Calculated properties

Compound, Case, Theory, Shortest H-Ni distance from the solute [Å], Shortest H-Si distance from the solute [Å], Bader charge of the H solute [e], Volume of the Voronoi polyhedron around the H solute [Å3]
interstitial H atom at the Σ5 (310)[001] symmetric tilt boundary of fluorite-structured NiSi2, "optimal segregation site, A = 0.92 nm² per solute atom", r2SCAN meta-GGA, 1.57, 1.79, -0.32, 11.0